| formula | system | theory | remark | result |
|---|---|---|---|---|
| amorphous SiO2 with 4.1 OH per nm² | reaction O-H* + HfCl4 → O-HfCl3* + HCl at a full inhibitor layer of trimethoxy(propyl)silane (bound by Si(nPr)(OMe)3 + H* → SiC5H13O2* + CH4O; 2.8 per nm²), 1.45 nm² cell | r2SCAN+rVV10 | an unconfirmed saddle; one patch of a glass that a learned potential made; the slab has a lower form | reacting H-Cl distance at the transition state 1.70 Å; reacting Hf-O distance at the transition state 2.22 Å; reacting O-H distance at the transition state 1.07 Å; reacting Hf-Cl distance at the transition state 3.31 Å |
| amorphous Al2O3 film surface with an areal OH density of 7.2/nm² | reaction O-H* + MoCl5 → O-MoCl4* + HCl at a full inhibitor layer of trichloro(propyl)silane (bound by Si(nPr)Cl3 + H* → SiC3H7Cl2* + HCl; 2.7 per nm²), less one molecule per cell,, 1.11 nm² supercell | r2SCAN+rVV10 | one patch of a glass that a learned potential made; the slab has a lower form | reacting H-Cl distance at the transition state 1.49 Å; reacting Mo-O distance at the transition state 1.92 Å; reacting O-H distance at the transition state 1.27 Å; reacting Mo-Cl distance at the transition state 2.72 Å |